First-principles data

| compound | symmetry | case | method | remark | result |
|---|---|---|---|---|---|
| MgLa2Sn9 | P4/mmm | - | r2SCAN | - | electronic DOS in a window of about ±0.4 eV centered on the Fermi energy 0.468 states/eV per atom |
| HgAlBSnO6 | R3 | - | r2SCAN | - | enthalpy of formation -1.92 eV per atom |
| Zn3Se2Te | Cc | (010)-oriented surface, t_film = 12.3 Å | HSE06 | - | specific surface energy 0.29 J m-2 |
| Cs2NbSeCl5 | I4mm | (100)-oriented surface, t_film = 10.9 Å | HSE06 | - | ionisation energy 6.93 eV |
| Ca2Ag3AuSi2S8 | P2 | - | SCAN+rVV10 | doubtful: it includes the strain energy of another functional's geometry | energy of mixing ΔE_mix (reference states: CaAu2SiS4 and CaAg2SiS4, both in space group I222) 3.883 meV atom⁻¹ |
| BaPdAs | P-6m2 | (11-20)-oriented surface, t_film = 6.5 Å | r2SCAN | - | mean nearest-neighbour distance 2.741 Å; z_max − z_min of the slab's atomic positions 4.470 Å; separation of the closest pair of atoms 2.411 Å |
| BaCa2MgSi2O8 | P-3 | Ag-on-Ca substitution, 1 out of 6 | SOGGA | - | calculated largest energy gap near the Fermi level 4.211 eV; calculated gap between the highest occupied and lowest unoccupied levels 0.000 eV |
| Ca2MgZn3 | R-3m | neutral Ca self-interstitial, 24-atom supercell, elemental reference states | PBEsol | - | formation enthalpy 1.80 eV |
| Mg4NiCu2 | R-3m | (0001)-oriented surface, t_film = 21.0 Å | HSE06 | - | electronic DOS in a window of about ±0.2 eV centered on the Fermi energy 0.357 states/eV per atom |
| Ti5CN4 | I4/mmm | (110)-oriented surface, t_film = 6.3 Å | HSE06 | - | workfunction 2.87 eV |
| ZrTe2 (zirconium ditelluride) | R-3m | 2D sheet, 4-layer-thick film | HSEsol+SOC | - | electronic DOS in a window of about ±0.2 eV centered on the Fermi energy 0.180 states/eV per atom |
| Ti3VAl2C2 | P-3m1 | Ta substituting for Ti (site 3 of 3), 16.7% Ta | r2SCAN | - | electronic DOS in a window of about ±0.4 eV centered on the Fermi energy 0.410 states/eV per atom |
| TiPt8 | I4/mmm | (100)-oriented surface, t_film = 4.1 Å | HSE06 | - | workfunction 5.30 eV |
| reznitskyite (CaMgVO4F) | - | Y-on-Ca substitution, 1 out of 4 | TASK | - | M_tot per cell 0.999 Bohr magnetons; largest atomic spin magnetic moment 0.987 Bohr magnetons |
| OsO2Cl2 | I4/mmm | - | HISS | - | largest atomic spin magnetic moment 0.528 Bohr magnetons |
| SnI2 (tin(II) iodide) | C2/m | S-on-I substitution (site 2 of 3), 1 out of 18 | rVV10 | - | cell parameter a 14.19 Å; unit-cell edge length b 4.479 Å; c lattice constant 10.83 Å; average nearest-neighbor distance at the 2-coordinate dopant site 2.583 Å; volume change per atom -3.186 % |
| Cd2ZnSe3 | Imm2 | Cu substituting for Cd, 1 in 10 | HSE06 | doubtful: it includes the strain energy of another functional's geometry | substitution energy 1.98 eV |
| 1T-titanium ditelluride | - | Ta-on-Ti substitution, 1 out of 9 | r2SCAN+D3(BJ) | - | electronic DOS in a window of about ±0.4 eV centered on the Fermi energy 0.479 states/eV per atom |
| PbCdSnS3 | P3m1 | neutral S-on-Pb antisite, 24 atoms/cell | HSE06 | - | calculated largest energy gap near the Fermi level 1.255 eV; calculated gap between the highest occupied and lowest unoccupied levels 1.255 eV |
| Ti4GaN2 | Cmcm | Cd-on-Ga substitution, 1 out of 6 | r2SCAN | - | electronic DOS in a window of about ±0.4 eV centered on the Fermi energy 0.446 states/eV per atom |
| Hf2Zr4Si3 | Amm2 | - | rev-vdW-DF2 | - | electronic DOS in a window of about ±0.4 eV centered on the Fermi energy 0.698 states/eV per atom |
| WMo3P6As2 | Cm | Ge-on-P substitution (site 2 of 6), 1 out of 18 | BEEF-vdW | doubtful: it includes the strain energy of another functional's geometry | substitution energy 1.03 eV |
| Al2Te2ClI | P1 | - | HSE06+D3 | - | conduction-band effective mass 0.37 m0 |
| CrAu8Ag2 | P-1 | - | r2SCAN | not the ground state | cell parameter a 5.021 Å; unit-cell edge length b 5.025 Å; c lattice constant 7.700 Å; ρ 16.07 g/cc; mean nearest-neighbour distance 2.863 Å; separation of the closest pair of atoms 2.835 Å |
| RaGa2Br6 | - | neutral Ra vacancy in a sheet, 36 atoms/cell | PBEsol | - | M_tot per cell 2 Bohr magnetons; largest atomic spin magnetic moment 0.067 Bohr magnetons |
| Nb2MoWS6Se2 | P1 | - | GFN1-xTB (tight binding) | - | electronic DOS in a window of about ±0.4 eV centered on the Fermi energy 0.613 states/eV per atom; energy of mixing ΔE_mix (reference states: NbMoS3Se and NbWS3Se, both in space group Cm) -1.260 meV atom⁻¹ |
| Pt3In2 | P63/mmc | Sb substituting for In (site 3 of 3), 1 in 16 | r2SCAN | - | cell parameter a 5.607 Å; c lattice constant 13.94 Å; average nearest-neighbor distance at the 9-coordinate dopant site 2.815 Å; volume change per atom 0.570 % |
| NbAu2Ag | Cm | neutral Au self-interstitial, 36-atom supercell, elemental reference states | PET-MAD-S 1.6 (machine-learned potential) | - | formation enthalpy 2.47 eV |
| MoAl3Cu2 | Imm2 | - | PBEsol+DMFT | - | long-time d-shell moment in the paramagnet (maximum over sites) 0.180 Bohr magnetons; largest instantaneous d-electron local moment 1.734 Bohr magnetons; ratio of the quasiparticle effective mass to the band mass 1.109 |
| Sn5HgSe6 | C2/m | (010) surface, 18.8 Å film | optPBE-vdW | - | electronic DOS in a window of about ±0.2 eV centered on the Fermi energy 0.228 states/eV per atom |
| RuSn2 | I4/mcm | - | r2SCAN | - | electronic DOS in a window of about ±0.4 eV centered on the Fermi energy 0.610 states/eV per atom |
| NpO2 (neptunium dioxide) | Fm-3m | (110)-oriented surface, t_film = 9.4 Å | HISS | doubtful: it includes the strain energy of another functional's geometry | specific surface energy 1.48 J m-2 |